[r2SCAN+U] monoclinic CaCu2GaF8 (C2/m): local magnetic moment on Cu = 0.43 μB
[r2SCAN+rVV10] Ce(HPO3)2 (P-3m1): band gap pressure coefficient = 10.9 meV/GPa, computed V(dE_g/dV) = -0.24 eV, computed direct band gap deformation potential ∂E_g,dir/∂ln V = -0.31 eV, bulk modulus B = 21.7 GPa
[r2SCAN+U] orthorhombic EuMn2O5 (Pbam): g(E_F) = 0.24 per eV per atom
[r2SCAN] Y6Pd2N (P21/c): shortest Y–N bond length = 2.42 Å, shortest Y–Pd bond length = 2.83 Å
[r2SCAN] hexagonal CaYNi4Sn2 (P-6m2): computed energy gap including spin-orbit interaction = 0.00 eV
[r2SCAN] cubic Ba2YRhO6 (Fm-3m): Ba 5d contribution to N(E_F) in states per eV per Ba atom = 0.062, Y 4d contribution to N(E_F) in states per eV per Y atom = 0.089, Rh 4d contribution to N(E_F) in states per eV per Rh atom = 1.70, O 2p contribution to N(E_F) in states per eV per O atom = 0.22
[r2SCAN] CaLaPdSi2 (C2/m): Ca-site V_zz = -1.35 ×10²¹ V/m², Ca-site field-gradient asymmetry parameter = 0.08, modulus of the calcium nuclear quadrupole coupling e²Qq/h = 1.33 MHz, frequency of the uppermost Ca NQR line = 0.285 MHz, La-site V_zz = -6.97 ×10²¹ V/m², La-site field-gradient asymmetry parameter = 0.44
[r2SCAN] tetragonal La4Zn2O (I4/mmm): rigidity modulus = 22.4 GPa, modulus of elasticity = 59.5 GPa, lateral contraction ratio ν = 0.33, crystal density = 6.18 g/cm^3, bulk modulus B = 57.8 GPa, universal anisotropy factor A_U = 0.88
[r2SCAN shifted to the HSE06 gap] tetragonal CsBr2F11 (I4/mcm): index of refraction at 589 nm for light polarized perpendicular to the c-axis = 1.63, refractive index at 589 nm for light polarized along c = 1.59
[r2SCAN] tetragonal Mg2Ir3PtSn4 (P-4m2): worst-axis ρ_0λ = 30.3 ×10⁻¹⁶ Ω m²
[r2SCAN] tetragonal Hf3Fe4Al (P4/mmm): Al-site V_zz = -0.30 ×10²¹ V/m², Al-site field-gradient asymmetry parameter = 0.00, modulus of the aluminum nuclear quadrupole coupling e²Qq/h = 1.05 MHz, frequency of the uppermost Al NQR line = 0.316 MHz
[r2SCAN+rVV10] triclinic C32H28Br2N8O2 (P-1): energy separation ΔE to the next valence band = 0.00 eV
[r2SCAN] orthorhombic Sr6PdAu5 (Cmmm): worst-axis ρ_0λ = 13.1 ×10⁻¹⁶ Ω m²
[HSE06] monoclinic CmSCl (P21/c): computed E_g = 3.69 eV
[r2SCAN+rVV10] tetragonal CuIn2PSe2 (I-4m2): B_0 = 66 GPa
[r2SCAN+rVV10] Ruddlesden–Popper Cs2SnI4: energy separation ΔE to the next valence band = 1.66 eV
[r2SCAN+rVV10] Ba2PtSe (R-3m): volume per atom = 34.0 A^3/atom
[r2SCAN+rVV10] tetragonal SmSbTe (P4/nmm): Te 5s-band center vs. E_F (occupied states) = -10.70 eV, 5p orbital population per Te atom (occupied states) = 4.5, Te 5p-band center vs. E_F (occupied states) = -2.30 eV
[r2SCAN+rVV10] monoclinic KCaSnCl5 (C2/c), 119Sn Mössbauer effect: Sn isomer shift relative to CaSnO3 or SnO2 = 4.05 mm/s, Sn Mössbauer ΔE_Q = 0.63 mm/s, Sn-site V_zz = -6.84 ×10²¹ V/m², Sn-site field-gradient asymmetry parameter = 0.87
[r2SCAN] Ti2Cu (Cmcm): volume per atom = 15.2 A^3/atom
[r2SCAN] monoclinic Y6P5S (C2/m): ε_2^inter(0.5 eV) = 0.62, ε_2^inter(0.75 eV) = 0.20, ε_2^inter(1 eV) = 0.10, ε_2^inter(1.25 eV) = 0.06, ε_2^inter(1.5 eV) = 0.36, ε_2^inter(2 eV) = 7.0
[r2SCAN] orthorhombic NbNi2Ir (Cmcm): bare plasma frequency ω_pl = 2.24 eV, Fermi velocity v_F (rms) = 2.50 ×10⁵ m/s, electrical resistivity times electron MFP = 31.9 ×10⁻¹⁶ Ω m², ħω_p,min = 2.08 eV, largest principal plasma frequency = 2.38 eV, resistivity × MFP along the best axis = 21.6 ×10⁻¹⁶ Ω m²
[r2SCAN+rVV10] monoclinic Rb3ScSb2Se6 (C2/m): modulus of the antimony nuclear quadrupole coupling e²Qq/h = 12.3 MHz, frequency of the uppermost Sb NQR line = 3.70 MHz
[HSE06] tetragonal Sm2Bi2Ti3O12 (I4/mmm) (remark: 4f levels left out): computed E_g = 3.66 eV
[r2SCAN+U] rhombohedral NiSc2TiO6 (R3): electron DOS effective mass = 11 m₀, electron effective density of states (Nc) at 300 K = 9.6e+20 per cm³, separation between the lowest conduction band and the next one of the same spin = 0.03 eV, effective hole mass = 13 m₀, effective hole mass for density of states calculations = 22 m₀, valence band effective density of states N_v at 300 K = 2.6e+21 per cm³
[r2SCAN] hexagonal Ti3Rh2In3 (P-62m): Ti-site V_zz = 3.66 ×10²¹ V/m², Ti-site field-gradient asymmetry parameter = 0.27, modulus of the titanium nuclear quadrupole coupling e²Qq/h = 21.9 MHz, frequency of the uppermost Ti NQR line = 4.65 MHz, Rh-site V_zz = 7.16 ×10²¹ V/m², Rh-site field-gradient asymmetry parameter = 0.00
[r2SCAN] tetragonal Y2Pd4InSi3 (P-4m2): volume per atom = 18.1 A^3/atom
[r2SCAN] orthorhombic Ti (Fmmm): worst-axis ρ_0λ = 9.64 ×10⁻¹⁶ Ω m²
[r2SCAN] tetragonal K2SnCl2F4 (I4/mmm): volume per atom = 23.2 A^3/atom
[r2SCAN] Fe12As5 (R32) (remark: metallic, and in good metals electrons carry most of the heat): bulk-to-shear modulus ratio = 2.72, P-wave velocity V_P = 4.83 km s⁻¹, sound velocity v_T (shear mode) = 2.40 km s⁻¹, mean sound velocity v_m = 2.69 km s⁻¹, Debye temperature = 341 K, amorphous limit of the lattice thermal conductivity = 0.97 W/m·K
[r2SCAN] tetragonal ordered Ta2.5Nb0.5Mn2 (P4/mmm): Nb-site V_zz = 3.42 ×10²¹ V/m², Nb-site field-gradient asymmetry parameter = 0.00, modulus of the niobium nuclear quadrupole coupling e²Qq/h = 26.5 MHz, frequency of the uppermost Nb NQR line = 4.42 MHz
[r2SCAN] NbCoCuGa (F-43m): CBM effective mass = 0.62 m₀